DFT results

formula, symmetry, method, result
monoclinic La6Ir2AsSe3, #12, r²SCAN+rVV10, electric field gradient V_zz at As 1.93 ×10²¹ V/m²; asymmetry parameter η of the As EFG tensor 0.32; magnitude of the As quadrupole coupling constant 14.5 MHz; position of the highest-frequency peak in the arsenic NQR spectrum 7.38 MHz
triclinic Mg3BiSb, #2, r²SCAN shifted to the HSE06 gap + SOC, "long-wavelength index of refraction 3.12; ε_∞ 9.73; real part of the complex refractive index at 589 nm 3.86; long-wavelength Δn 0.081; optical birefringence at 589 nm 0.368; E_onset (direct absorption, α = 1/μm) 1.31 eV"
Sn3Se2S2, C2/m, r²SCAN + SOC, spin-orbit-induced spin splitting in the valence band 0.00 meV; valence-band spin-splitting coefficient α 0.00 eV Å; spin-orbit-induced spin splitting in the conduction band 0.00 meV; CB spin-splitting coefficient α 0.00 eV Å
monoclinic KYSiSe4, #4, r²SCAN+rVV10, hole effective mass along b 0.44 m_0; hole effective mass m_h* at 12° to the [10−1] axis 4.7 m_0; hole effective mass m_h* at 5° to the [101] axis 7.0 m_0